{"compound": "clean Si(001)-(2×1) surface", "system": "band of the symmetric Si-Cl stretch of Cl bonded to Si (mixed with the motion of the slab's own bonds; Si-Si stretch of Si bonded to two Cl and two Si; one mode per cell) at the reacting site after the step SiCl2(g) → SiCl2* (at the two atoms of one dimer (bare Si and bare Si)), 2.4 nm² supercell", "method": "rev-vdW-DF2", "remark": "the product may have lower forms; less sure, as it couples to atoms that were held", "harmonic wavenumber [cm-1]": 383}